Simulation summary

Compound  Space group  Case  Method  Remark  Result  lab value
OH-terminated α-cristobalite SiO2(101) bearing 4.9 single Si–OH groups per square nanometer  -  Ta atom (in C6H21HfN3O4Ta; bonded to 4 O, and to 2 O of the surface) of the adsorbed product of the step Ta-O-H* + Hf(NMe2)4 → Ta-O-Hf(NMe2)3* + HNMe2 (earlier: TaCl5 binds at O-H and loses Cl as HCl, then H2O replaces the grafted group's Cl with OH, releasing HCl (four times)), surface coverage 0.61 nm⁻²  HSE06 ΔSCF on r2SCAN+rVV10 geometries  its lab check passed, but had no case like this; its calibration, in a metal, may not carry over; the product may have lower forms; less sure, as electrons probably drifted into a level that the hole pulls down; less sure for a transition metal in a compound  Ta 4f7/2 core-level binding energy (CLBE, from the surface's pre-adsorption vacuum level, aligned to one measured peak) 31.93 eV  -
ZnGaInO4  P2/m, monoclinic  V_O–Ga_Zn pair, ordered cations, at the O site with nearest neighbours 3 In + 1 Zn (d_avg = 2.12 Å), spin moment 0 μB in the +3 charge state and 1 μB in the +2 charge state  r2SCAN meta-GGA  one charge is never the lowest (negative U); the pair isn't bound at some charges; this method missed its lab check  trap level Et − Ev (+3/+2) 1.39 eV; trap depth Ec − Et (+3/+2) 0.40 eV  -
gas-phase electron-impact dissociative ionization e + CF3I → CF2I⁺ + F + 2e  -  -  CCSD(T)//ωB97X-D3(BJ)  -  minimum energy thermochemically required for the reaction at 0 K 13.19 eV  -
dissociation of adsorbed CCHCHCO into adsorbed CCCHCO and H on Mo(110)  -  -  harmonic transition-state theory on r2SCAN+rVV10//rev-vdW-DF2  the same calculation in rev-vdW-DF2 missed its lab check on barriers  decadic logarithm of the forward rate coefficient in s⁻¹ at 200 °C 3.1; decadic logarithm of the forward rate coefficient in s⁻¹ at 300 °C 4.9; decadic logarithm of the forward rate coefficient in s⁻¹ at 400 °C 6.2; base-10 logarithm of the per-site reverse rate constant in s⁻¹ at 300 °C and unit coverages 3.5  -
CH2CC(ads) on RuAl(100) with Al termination  -  -  rev-vdW-DF2  -  net Bader charge of the adsorbate -2.57 e; ΔΦ_ads at an area of 1.07 nm² per adsorbate 0.55 eV; largest harmonic frequency of the adsorbed species 3046 cm⁻¹  -
H-containing amorphous SiOCN (11 at.% H, simulated as Si40O40N18C10H14)  -  reaction Si-O + HF → Si-F + H-O of one molecule with one Si-O bond, one representative site, d(Si–O) = 1.62 Å, ∠Si–O–Si = 120°, attacked Si bound to 3 O + 1 N, leaving O to 2 Si  PBE0-D3(BJ) on r2SCAN+rVV10 geometries  not checked against measurements; the glass is a bond-switching model  energy of the molecular precursor state relative to the gas-phase molecule plus the empty glass -0.42 eV  -
the fourth transition state in the aqueous cleavage of the Si-O bond of Si(OH)3-OSiH3 (a cluster model of SiO2) by HF with acetic acid  -  3 further explicit waters, etchant at 1 mol/L, its parts already together, associative path; at this point: Si-O breaks  ωB97M-V/SMD//B3LYP-D4  -  Si-O Wiberg bond order (bond to the leaving group) 0.19; central Si atomic charge (IAO) 1.96 e; q_IAO(leaving O) -0.87 e  -
θ-Al2O3  C2/m  vacancy of Al next to a vacancy of O, charge -2, spin 1/2, on the Al site with 4 O at a mean 1.77 Å and the O site with 3 Al at a mean 1.83 Å, about Cs symmetry, nucleus: O with 4 Al at 1.80 to 2.06 Å, 1.93 Å from the atom with the most spin, mean of 2 alike  r2SCAN on HSE06 geometries  in a test radical the isotropic part was over 25% off the all-electron value  ¹⁷O hyperfine coupling (Axx + Ayy + Azz)/3 -36.5 MHz; ¹⁷O anisotropic HFCC A_aniso (A∥ = A_iso + 2A_aniso) -4.52 MHz  -
interstitial O atom at the asymmetric 53° (12 -10 -2 3)/(-4 -6 10 13) GB in hcp Ru  -  site ranked 30 of 161 by stability with a machine-learned interatomic potential (1 = most stable), 0.77 solute atoms/nm²  GGA-PBEsol  not checked against measurements  impurity segregation energy from the most stable site in the ruthenium bulk (negative if the impurity is bound) -1.80 eV  -
Ir3Si  I4/mcm  -  r2SCAN+rVV10//rev-vdW-DF2  -  ΔEf -0.40 eV/atom  formation enthalpy = -36.7 kcal/mol (298 K)
CF4 on Ir(111)  -  -  RPBE//rev-vdW-DF2  the same calculation in rev-vdW-DF2 missed its lab check  adsorption energy E_ads (negative = bound) 0.09 eV; E_form (ref. HF(g), CH4(g), H2(g)) 3.06 eV  -
Pd2LuSi2  I4/mmm, tetragonal  (110) single crystal, in-plane transport perpendicular to [1-11], fully diffuse surface scattering (p = 0)  r2SCAN + a Boltzmann size-effect model  not checked against measurements; its bulk resistivity comes from a calculation that missed its lab check  ρ_film (5 nm, 295 K) 28.6 uOhm cm; ρ_film (10 nm, 295 K) 23.8 uOhm cm; ρ_film (20 nm, 295 K) 21.2 uOhm cm  -